tetragonal Ag4SnSb in P4/mmm, No. 123, +1.5% (110) biaxial strain, out-of-plane dimension fixed; PBEsol+SOC; computed Eg: 0.00 eV
MgCd3S4 in R3m, -1.5% biaxial strain in the (10-10) plane; DFT (PBEsol); computed Eg: 1.33 eV
monoclinic Sn2PbSiO8 in C2/m, No. 12, with the lattice vectors of Sn2GeSiO8; MGGAC; computed Eg: 2.55 eV
tetragonal Nb2RuZn in P4/mmm, No. 123; PBEsol+DMFT; computed Eg: 0.00 eV
MnIrCoGe in F-43m, at 12 GPa; r2SCAN meta-GGA; computed Eg: 0.00 eV
K2SeO3 in P-3m1; RS-DDH; computed Eg: 7.63 eV
rhombohedral Y2Ru3Ni in R-3m, No. 166, with the lattice vectors of Sc2Ru3Ni; HSE06 hybrid DFT; computed Eg: 0.00 eV
orthorhombic Ba2Zn4Bi3P in C222, No. 21, -1.5% biaxial strain parallel to (001); r2SCAN meta-GGA; computed Eg: 0.00 eV
cubic In4As3N in Pm-3m, No. 221; HSE06 hybrid DFT; computed Eg: 0.00 eV
rhombohedral ordered Sc0.5Al0.5N in R3m, No. 160; HSE06 hybrid DFT; computed Eg: 4.18 eV
tetragonal K2Li2SeTe in P4mm, No. 99; DD-r2SCANH; computed Eg: 4.27 eV
tetragonal KLi2F3 in I4/mmm, No. 139; evGW@r2SCAN; computed Eg: 12.77 eV
monoclinic CoV2S6 in C2/m, No. 12, with the lattice vectors of MnV2S6; HISS; computed Eg: 0.00 eV
Cs2SrF4 in I4/mmm, at 1 GPa; HSE06 hybrid DFT; computed Eg: 7.71 eV
rhombohedral PdPt2As2 in R-3m, No. 166, with the lattice vectors of PdPt2Sb2; HSE06 hybrid DFT; computed Eg: 0.00 eV
monoclinic Sb3GaSe2S2Te2 in Cm, No. 8; DFT-LDA; computed Eg: 0.48 eV